{"compound": "Mo3Si", "space_group": "Pm-3n", "system": "W_Mo", "method": "RPBE on r2SCAN geometries", "remark": "not checked against measurements", "W impurity formation energy, referenced to bulk W and bulk Mo [eV]": 0.34}
{"compound": "HfC", "space_group": "Fm-3m", "system": "B_i, most stable site, B next to 3 C and 1 Hf, B taken from α-rhombohedral B", "method": "r2SCAN+rVV10 on rescaled r2SCAN geometries", "remark": "not checked against measurements", "solution energy without ZPE correction [eV]": 2.97}
{"compound": "one additional Co atom in an sp²-bonded amorphous BN network", "system": "charge 0, mean over cells' lowest sites", "method": "DFT (r2SCAN)", "remark": "not checked against measurements; the glass is a bond-switching model; the glass settled further in some cells; charge or spin leaves the guest in some cells; an electronic state is unsure", "solution energy with bulk cobalt as the reference state [eV]": 1.58, "solution energy relative to a free Co atom [eV]": -3.04}
{"compound": "WSi2", "space_group": "I4/mmm", "system": "P trapped at a vacancy of W, P next to 7 Si and 1 W, including the vacancy's formation, P taken from P2 gas, removed W referred to the pure element", "method": "DFT (r2SCAN)", "remark": "not checked against measurements; vacancy energies converge slowly with the cell's size in this crystal", "solution energy without ZPE correction [eV]": 4.47, "heat of solution with zero-point correction [eV]": 4.50}
{"compound": "IrAl", "space_group": "Pm-3m", "system": "Pd_Ir", "method": "DFT (r2SCAN)", "remark": "not checked against measurements; the ideal crystal is unstable in this method", "Pd impurity formation energy, referenced to bulk Pd and bulk Ir [eV]": 0.58}
{"compound": "HfN", "space_group": "Fm-3m", "system": "Rh_i", "method": "optB86b-vdW on r2SCAN geometries", "remark": "not checked against measurements; it pushes an atom of N off its site", "E_sol(Rh) vs. bulk Rh [eV]": 8.29}
{"compound": "single interstitial Rh atom in a-CaMgSi2O6", "system": "charge 0, mean over cells' lowest sites", "method": "PBEsol on r2SCAN geometries", "remark": "not checked against measurements; a learned potential made the glass", "solution energy with bulk rhodium as the reference state [eV]": 3.34, "solution energy relative to a free Rh atom [eV]": -3.33}
{"compound": "Ru2Al3", "space_group": "I4/mmm", "system": "Os_Al, the lowest of the inequivalent sites", "method": "PBEsol on r2SCAN geometries", "remark": "not checked against measurements", "Os impurity formation energy, referenced to bulk Os and bulk Al [eV]": 2.58}
{"compound": "single interstitial Ru atom in a-Y2O3", "system": "charge +1, Fermi level at mid-gap, mean over cells' lowest sites", "method": "DFT (r2SCAN)", "remark": "not checked against measurements; a learned potential made the glass; the glass settled further in some cells", "solution energy with bulk ruthenium as the reference state [eV]": 2.73, "solution energy relative to a free Ru atom [eV]": -3.54}
{"compound": "CuAl2", "space_group": "I4/mcm", "system": "Sc_Al", "method": "RPBE on r2SCAN geometries", "remark": "not checked against measurements", "Sc impurity formation energy, referenced to bulk Sc and bulk Al [eV]": -0.71}
{"compound": "VC", "space_group": "Fm-3m", "system": "F_i, most stable site, F takes a site of C and pushes that atom out, F next to 6 V and 4 C, host C displaced off the lattice sites, F taken from HF with release of H2", "method": "PBEsol on rescaled r2SCAN geometries", "remark": "not checked against measurements; run without spin, though r2SCAN would give the crystal moments", "solution energy without ZPE correction [eV]": 2.99, "solution energy with zero-point vibrational energy (ZPVE) evaluated at the r2SCAN level [eV]": 2.93}
{"compound": "single interstitial Ir atom in a-Ta2O5", "system": "charge +1, Fermi level at mid-gap, mean over cells' lowest sites", "method": "r2SCAN+rVV10 on r2SCAN geometries", "remark": "not checked against measurements; a learned potential made the glass", "solution energy with bulk iridium as the reference state [eV]": 2.24, "solution energy relative to a free Ir atom [eV]": -5.33}